r²SCAN+rVV10 predicts that AgBiW2O8 (silver bismuth tungstate) (C2/m) has a ρ of 8.57 g/cc, a decomposition energy ΔE_d (compound minus competing phases) of -7 meV atom⁻¹ and an atomisation energy per atom of 5.69 eV per atom.
optB86b-vdW predicts that Ba4Cu (Cmce) has a ρ of 4.04 g/cc, a decomposition energy ΔE_d (compound minus competing phases) of 48 meV atom⁻¹ and a total DOS at the Fermi energy of 1.31 per eV per atom.
r²SCAN+D4 predicts that delta-gallium monoselenide has a ρ of 5.00 g/cc and a decomposition energy ΔE_d (compound minus competing phases) of -92 meV atom⁻¹. Experimentally, GaSe (hexagonal, P63/mmc) has a density of 5.03 g/cm³.
r²SCAN gives Ca2Fe7O11 (C2/m) a ρ of 5.13 g/cc, a decomposition energy ΔE_d (compound minus competing phases) of 30 meV atom⁻¹ and an atomisation energy per atom of 5.32 eV per atom.